Simulation summary

When the precursor complex in the gas-phase ligand metathesis of MoO2F2 with Zn(C2H5)2 giving MoO2(C2H5)F and Zn(C2H5)F (singlet) is calculated with ωB97M-V//ωB97X-D3(BJ) (remark: not checked against measurements), the 298 K enthalpy referenced to the isolated reactants is -16.8 kJ mol⁻¹.

We ran ωB97M-V//ωB97X-D3(BJ) on the product complex of the gas-phase protolysis Ni(CH2CHCH2)Cp + HI → NiCpI + CH3CHCH2 (singlet) (remark: not checked against measurements) and found that its 298 K enthalpy referenced to the isolated reactants is -122.5 kJ mol⁻¹.

We ran PBE0-D3(BJ)//ωB97X-D3(BJ) on the reactant complex of the gas-phase abstraction Ir(MeCp)(chd) + H → Ir(cyclo[CH2CHCHCHCHCH])(MeCp) + H2 (doublet; chd: 1,3-cyclohexadiene) (remark: not checked against measurements) and found that its 298 K enthalpy referenced to the isolated reactants is -105.4 kJ mol⁻¹.

We ran r2SCAN-D4//ωB97X-D3(BJ) on an intermediate of the gas-phase ligand exchange AlCl3 + AlH3 → AlHCl2 + AlH2Cl (singlet, with both the old and the new bonds) (remark: not checked against measurements) and found that its 298 K enthalpy referenced to the isolated reactants is -142.8 kJ mol⁻¹.

We ran PBE0-D3(BJ)//ωB97X-D3(BJ) on the gas-phase pre-insertion complex of In(CH3)3 and SiH2 leading to In(SiH2CH3)(CH3)2 (singlet) (remark: not checked against measurements) and found that its 298 K enthalpy referenced to the isolated reactants is -44.6 kJ mol⁻¹.

When the reactant complex of the gas-phase silylation AlF3 + SiH2Cl2 → Al(SiHCl2)F2 + HF (singlet) is calculated with ωB97M-V//ωB97X-D3(BJ) (remark: not checked against measurements), the 298 K enthalpy referenced to the isolated reactants is -59.0 kJ mol⁻¹.

We ran ωB97M-V//ωB97X-D3(BJ) on an intermediate of the gas-phase ligand exchange Cu(Me-amd) + SiH3N(CH3)2 → Cu(N(CH3)2) + SiH3N(C(CH3)(NCH3))(CH3) (singlet, with both the old and the new bonds; Me-amd: N,N'-dimethylacetamidinate) (remark: not checked against measurements) and found that its 298 K enthalpy referenced to the isolated reactants is -103.4 kJ mol⁻¹.

We ran PBE0-D3(BJ)//ωB97X-D3(BJ) on the product complex for the gas-phase ligand-exchange reaction ZrF4 + Al(C2H5)3 → Zr(C2H5)F3 + Al(C2H5)2F (singlet) (remark: not checked against measurements) and found that its 298 K enthalpy referenced to the isolated reactants is -125.6 kJ mol⁻¹.

When the gas-phase pre-insertion complex of ScCl3 and SiCl2 leading to Sc(SiCl3)Cl2 (singlet) is calculated with PBE0-D3(BJ)//ωB97X-D3(BJ) (remark: not checked against measurements), the 298 K enthalpy referenced to the isolated reactants is -127.5 kJ mol⁻¹.

When an intermediate of the gas-phase reaction RuO4 + Si(NH2)3 → RuO3 + Si(O)(NH2)3 (doublet, with both the old and the new bonds; second reactant: a molecular model of a K centre, which is a threefold Si with an unpaired electron; surface modeled: silicon nitride) is calculated with ωB97M-V//ωB97X-D3(BJ) (remark: not checked against measurements), the 298 K enthalpy referenced to the isolated reactants is -423.1 kJ mol⁻¹.

We ran PW6B95-D3(BJ)//ωB97X-D3(BJ) on an intermediate in the gas-phase ligand-exchange reaction WCl6 + AlI3 → WCl5I + AlClI2 (singlet, with both the old and the new bonds, off the path) (remark: not checked against measurements) and found that its 298 K enthalpy referenced to the isolated reactants is 2.3 kJ mol⁻¹.

When an intermediate in the gas-phase ligand-exchange reaction IrF6 + SiH2I2 → IrF5I + SiH2FI (quartet, whose only reacting bonds are the old Ir-F and the new Si-F) is calculated with PBE0-D3(BJ)//ωB97X-D3(BJ) (remark: not checked against measurements; strong spin-orbit coupling is left out), the 298 K enthalpy referenced to the isolated reactants is -65.4 kJ mol⁻¹.

When the reactant complex of the gas-phase ligand exchange CuCl + AlH(CH3)2 → CuH + Al(CH3)2Cl (singlet) is calculated with ωB97M-V//ωB97X-D3(BJ) (remark: not checked against measurements), the 298 K enthalpy referenced to the isolated reactants is -147.0 kJ mol⁻¹.

We ran PW6B95-D3(BJ)//ωB97X-D3(BJ) on the exit-channel complex of the gas-phase Al(CH3)3 + SiH(NH2)3 → AlH(CH3)2 + Si(CH3)(NH2)3 reaction (singlet; second reactant: a molecular model of a hydride on nitride; surface modeled: silicon nitride) (remark: not checked against measurements) and found that its 298 K enthalpy referenced to the isolated reactants is -115.5 kJ mol⁻¹.

We ran r2SCAN-D4//ωB97X-D3(BJ) on the reactant complex of the gas-phase abstraction Ru(EtCp)2 + H → Ru(cyclo[C(CHCH3)CHCHCHCH])(EtCp) + H2 (doublet) (remark: not checked against measurements) and found that its 298 K enthalpy referenced to the isolated reactants is -2.2 kJ mol⁻¹.

When an intermediate of the gas-phase ligand exchange Cu(Me-amd) + Zn(C2H5)2 → Cu(C2H5) + Zn(Me-amd)(C2H5) (singlet, with both the old and the new bonds; Me-amd: N,N'-dimethylacetamidinate) is calculated with r2SCAN-D4//ωB97X-D3(BJ) (remark: not checked against measurements), the 298 K enthalpy referenced to the isolated reactants is -218.9 kJ mol⁻¹.

When the reactant complex of the gas-phase reaction Si(CH3)2(N(CH3)2)2 + cyclo[OSiH2OSiH2] → Si(CH3)2(N(CH3)2)(OSiH2OSiH2N(CH3)2) (singlet; second reactant: a molecular model of a siloxane ring of two Si; surface modeled: silica) is calculated with PBE0-D3(BJ)//ωB97X-D3(BJ) (remark: not checked against measurements), the 298 K enthalpy referenced to the isolated reactants is -54.7 kJ mol⁻¹.

When the product complex of the gas-phase reaction Al(CH3CH(CH3)O)(CH3)2 + Si(OCH3)(OSiH3)3 → Al(CH3CH(CH3)O)(CH3O)(CH3) + Si(CH3)(OSiH3)3 (singlet; second reactant: a molecular model of a methoxy group; surface modeled: silica) is calculated with PBE0-D3(BJ)//ωB97X-D3(BJ) (remark: not checked against measurements), the 298 K enthalpy referenced to the isolated reactants is -136.6 kJ mol⁻¹.

We ran PW6B95-D3(BJ)//ωB97X-D3(BJ) on the gas-phase pre-insertion complex of WO2Cl2 and SiF2 leading to WO2(SiClF2)Cl (singlet) (remark: not checked against measurements) and found that its 298 K enthalpy referenced to the isolated reactants is -47.8 kJ mol⁻¹.

We ran PW6B95-D3(BJ)//ωB97X-D3(BJ) on the reactant-side complex (gas-phase protolysis, BCl3 + HN(CH3)2 → BCl2N(CH3)2 + HCl) (singlet) (remark: not checked against measurements) and found that its 298 K enthalpy referenced to the isolated reactants is -124.8 kJ mol⁻¹.

When the product complex of the gas-phase reaction Si(CH3)3(NHSi(CH3)3) + Si(O)(OSiH3)3 → Si(CH2)(CH3)2(NHSi(CH3)3) + Si(OH)(OSiH3)3 (doublet; second reactant: a molecular model of a non-bridging oxygen, which is an Si-O radical; surface modeled: silica) is calculated with ωB97M-V//ωB97X-D3(BJ) (remark: not checked against measurements), the 298 K enthalpy referenced to the isolated reactants is -127.6 kJ mol⁻¹.

We ran PW6B95-D3(BJ)//ωB97X-D3(BJ) on the post-reaction complex of the abstraction MoBr4 + CH3 → MoBr3 + CH3Br in the gas phase (quartet) (remark: not checked against measurements) and found that its 298 K enthalpy referenced to the isolated reactants is -45.6 kJ mol⁻¹.

When the gas-phase pre-insertion complex of NbI5 and SiH2 leading to Nb(SiH2I)I4 (singlet) is calculated with r2SCAN-D4//ωB97X-D3(BJ) (remark: not checked against measurements), the 298 K enthalpy referenced to the isolated reactants is -139.5 kJ mol⁻¹.

When the reactant complex of the gas-phase reaction MoO2Br2 + Si(OCH3)(OSiH3)3 → MoO2(OSi(OSiH3)3)Br + CH3Br (singlet; second reactant: a molecular model of a methoxy group; surface modeled: silica) is calculated with PW6B95-D3(BJ)//ωB97X-D3(BJ) (remark: not checked against measurements), the 298 K enthalpy referenced to the isolated reactants is -54.9 kJ mol⁻¹.